DFT results

Crystal  Space group  Case  Method  Remark  Result
monoclinic YCoO3  P2_1/m, no. 11  element: O, temperature: 1200, vacancies: 2  PET-MAD, by classical dynamics  perhaps an upper limit  log10 of the O tracer diffusion coefficient (or its upper bound) at 1200 K with 2% O vacancies, from MD with a universal interatomic potential -7.09 cm²/s
monoclinic LaBi3O6  P2/c, no. 13  element: O, temperature: 1200, vacancies: 2  PET-MAD, by classical dynamics  -  log10 of the O tracer diffusion coefficient (or its upper bound) at 1200 K with 2% O vacancies, from MD with a universal interatomic potential -5.05 cm²/s; log₁₀ σ_O (ionic, 1200 K, 2% of O sites vacant, universal-potential MD, value or upper limit) 0.39 S/cm; activation energy of oxygen self-diffusion with 2% vacancies on the oxygen sublattice from molecular dynamics with a universal machine-learning interatomic potential 0.45 eV
rhombohedral Ba3La4O9  R3, no. 146  element: O, temperature: 1200, vacancies: 2  PET-MAD, by classical dynamics  an upper limit  log10 of the O tracer diffusion coefficient (or its upper bound) at 1200 K with 2% O vacancies, from MD with a universal interatomic potential -6.13 cm²/s; log₁₀ σ_O (ionic, 1200 K, 2% of O sites vacant, universal-potential MD, value or upper limit) -0.73 S/cm
cubic Ba2ZrTiO6  Fm-3m, no. 225  element: O, temperature: 1200, vacancies: 2  PET-MAD, by classical dynamics  an upper limit  log10 of the O tracer diffusion coefficient (or its upper bound) at 1200 K with 2% O vacancies, from MD with a universal interatomic potential -7.49 cm²/s; log₁₀ σ_O (ionic, 1200 K, 2% of O sites vacant, universal-potential MD, value or upper limit) -2.02 S/cm